N on Si's site with added H near the interface of SiO2 on Si0.75Ge0.25(001) strained to Si, 8.1 Å into the Si0.75Ge0.25 from interface 1
functional: HSE06
remark: one site in one model; shallow levels aren't counted; the passivant doesn't stay bonded at the defect
q (E_VBM ≤ EF ≤ E_CBM, Si0.75Ge0.25): 0.00 e

regular Hf atom (as a self-trapping site) near the interface of HfO2/SiO2 on Si0.75Ge0.25(001) strained to Si, 0.7 Å into the amorphous SiO2 from interface 2, the first interface of SiO2 with HfO2, at a site bonded to 5 O
functional: TASK
remark: one site in one model; shallow levels aren't counted
q (E_VBM ≤ EF ≤ E_CBM, Si0.75Ge0.25): 0.00 e